Simulation summary

low-density a-InGaZnO₄ (ρ = 4.75 g/cm³), O atom (neighbours Ga at 1.84 Å (which has 4 O), Ga at 1.89 Å (4 O), In at 2.25 Å (4 O), Zn at 2.44 Å (4 O); 2.61 Å from the defect) at an O vacancy holding two H (charge 0; as two H on metals; the missing O was bonded to 2 In and 1 Zn; nearest metals In at 2.1 Å, In at 2.5 Å, Zn at 2.5 Å, Zn at 2.6 Å and Zn at 3.7 Å) / HSE06 on r²SCAN geometries (remark: such values missed their lab check; a learned potential made the glass) / C_Q(¹⁷O): 4.33 MHz / asymmetry ηQ of the quadrupole coupling tensor: 0.84
non-crystalline In–Ga–Zn oxide with [In]:[Ga]:[Zn] = 3:1:2, O atom (bonded to 2 In and 1 Zn at 1.94 to 2.20 Å), no defects, quench #3 / HSE06 on r²SCAN geometries (remark: such values missed their lab check; a learned potential made the glass) / C_Q(¹⁷O): 3.55 MHz
non-crystalline In–Ga–Zn oxide with [In]:[Ga]:[Zn] = 1:3:2, O atom (bonded to 2 Ga and 1 Zn; to 3 Ga and 1 Zn without the defect; 3.03 Å from the defect) at an O vacancy holding one H (charge -1; as H on metal; the missing O was bonded to 2 In, 1 Ga and 1 Zn; nearest metals In at 2.0 Å, In at 2.2 Å, Ga at 2.2 Å, Zn at 2.3 Å and Ga at 3.5 Å) / LAK on r²SCAN geometries (remark: such values missed their lab check; a learned potential made the glass; metals trap two of the electrons, and in HSE06 such forms are almost never as stable as charge +1) / C_Q(¹⁷O): -4.06 MHz
amorphous In-Zn-O with In:Zn = 1:2, O atom (bonded to 1 In and 3 Zn; 3.25 Å from the defect) at an O vacancy holding two H (charge +2; as one H on metal and a hydroxyl; the missing O was bonded to 2 In and 2 Zn; nearest metals Zn at 2.0 Å, In at 2.1 Å, In at 2.6 Å, Zn at 3.0 Å and Zn at 3.0 Å) / r2SCAN (remark: such values missed their lab check; a learned potential made the glass; the sign means little, as η is near 1) / C_Q(¹⁷O): 2.19 MHz / asymmetry ηQ of the quadrupole coupling tensor: 0.99
Ga₂O₃ with an amorphous structure, O atom (bonded to 3 Ga; 3.46 Å from the defect) at interstitial H (charge -1; as a hydroxyl; nearest metals Ga at 2.5 Å, Ga at 2.5 Å, Ga at 2.8 Å, Ga at 3.0 Å and Ga at 3.0 Å) / r2SCAN (remark: such values missed their lab check; a learned potential made the glass; metals trap two of the electrons, and in HSE06 such forms are almost never as stable as charge +1; includes a lasting rearrangement of the glass) / C_Q(¹⁷O): 5.37 MHz / asymmetry ηQ of the quadrupole coupling tensor: 0.44
non-crystalline In–Ga–Zn oxide with [In]:[Ga]:[Zn] = 4:2:3, O atom (bonded to 2 In and 2 Zn; 2.76 Å from the defect) at an O vacancy holding one H (charge +1; as H on metal; the missing O was bonded to 2 In and 1 Ga; nearest metals Ga at 1.7 Å, In at 2.2 Å, In at 2.3 Å, Zn at 2.7 Å and Zn at 3.5 Å) / r2SCAN (remark: such values missed their lab check; a learned potential made the glass) / C_Q(¹⁷O): 2.24 MHz / asymmetry ηQ of the quadrupole coupling tensor: 0.84
non-crystalline In–Ga–Zn oxide with [In]:[Ga]:[Zn] = 1:1:4, O atom (bonded to 1 In and 3 Zn at 1.97 to 2.20 Å), no defects, quench #1 / r²SCAN with semicore states (remark: such values missed their lab check; a learned potential made the glass) / C_Q(¹⁷O): 3.31 MHz
amorphous In-Ga-O with In:Ga = 1:5, O atom (bonded to 3 Ga; 3.62 Å from the defect) at an O vacancy holding one H (charge -1; as H on metal; the missing O was bonded to 3 Ga; nearest metals Ga at 1.9 Å, Ga at 2.0 Å, Ga at 2.6 Å, Ga at 3.2 Å and Ga at 3.4 Å) / HSE06 on r²SCAN geometries (remark: such values missed their lab check; a learned potential made the glass; metals trap two of the electrons, and in HSE06 such forms are almost never as stable as charge +1) / C_Q(¹⁷O): 6.47 MHz